| compound | system | method | remark | result |
|---|---|---|---|---|
| N on O's site in amorphous In-Ga-Zn oxide (In:Ga:Zn = 1:1:4) | at an O site originally bonded to Zn at 1.90 Å, Zn at 1.91 Å, In at 2.07 Å, Fermi level at the conduction band minimum, against ½N2 and ½O2 | r²SCAN | a learned potential made the glass; not checked against measurements, and a related check on crystals missed; a single hole may be bound too weakly; one site in one model; may include the glass's own relaxation | formation energy (charge 0) 4.35 eV |
| cyclo[CH₂CH₂CH₂CH₂CH₂] adsorbed on the mixed Ru/Si-terminated (110) surface of CsCl-type RuSi | - | r2SCAN+rVV10//rev-vdW-DF2 | the same calculation in rev-vdW-DF2 missed its lab check on binding energies | harmonic free energy of adsorption at 10 Pa (200 °C) 0.52 eV; harmonic free energy of adsorption at 10 Pa (300 °C) 0.77 eV; harmonic free energy of adsorption at 10 Pa (400 °C) 1.01 eV |
| an isolated pair of neutral Ga and Sr atoms | lowest electronic state found, relative to the separate atoms | scalar-relativistic r2SCAN | not checked against measurements | interaction energy (0.25 Å apart) 11904.8 eV; interaction energy (0.3 Å apart) 7642.4 eV; interaction energy (0.35 Å apart) 5124.0 eV; interaction energy (0.4 Å apart) 3580.5 eV; interaction energy (0.45 Å apart) 2551.8 eV; interaction energy (0.5 Å apart) 1869.4 eV |
| reaction Ti(N(CH3)2)2(NH)Cl* → Ti(N(CH3)2)2(HCl)N* on N/Ti-terminated TiN(100) | - | optB88-vdW//rev-vdW-DF2 | the same calculation in rev-vdW-DF2 missed its lab check; probably too high; no saddle, and the path may rise further; the top lies below the separated reactants or products | energy of the proposed path's top above the adsorbed reactant 2.53 eV |
| tetragonal (P42/nmc) Hf₀.₅Zr₀.₅O₂:Gd with Gd at a cation-site fraction of 6.25% and compensating V_O at an O-site fraction of 1.56% | +3% biaxial strain relative to the polar phase's (001) plane, lowest-energy orientation for this phase, one Hf₁₅Zr₁₅Gd₂O₆₃ SQS cell | r2SCAN+rVV10 | the tetragonal cell is distorted, and is tetragonal only on average | volume per cation site 35.42 Å³; mean in-plane stress (positive if tensile) 9.4 GPa |
| Si(100)-(2×1):H with one H bonded to each Si of every dimer | band of the Si-H stretch of SiH bonded to three Si (one mode per cell) at the reacting site before the step Si-H* + Hf(NEtMe)4 → Si-NEtMe* + HfH(NEtMe)3, 1.2 nm² surface cell | GGA-PBEsol | not checked against measurements | infrared intensity (per cell, field normal to the surface) 13 km/mol |
| the reaction CHCHCC* → CHCCC* + H* on Al-terminated Al3Ta(110) | - | harmonic transition-state theory on r2SCAN+rVV10//rev-vdW-DF2 | the same calculation in rev-vdW-DF2 missed its lab check on barriers; the surface itself rearranges | log10 of the forward rate constant in s⁻¹ (200 °C) -8.3; log10 of the forward rate constant in s⁻¹ (300 °C) -4.6; log10 of the forward rate constant in s⁻¹ (400 °C) -2.0; log10 of the backward rate constant in s⁻¹ (300 °C, per site at unit coverages) 6.2 |
| [Sn(NO₃)(H₂O)₃]⁺ in aqueous solution | roughly square pyramidal, singlet, ligand bound by 2 O; ligand, in any protonation state: nitrate | B3LYP-D4/C-PCM with no outer waters | - | shortest bond length from Sn to the ligand's O 2.296 Å; longest bond length from Sn to the ligand's O 2.892 Å; shortest bond length from Sn to water 2.323 Å; longest bond length from Sn to water 2.473 Å |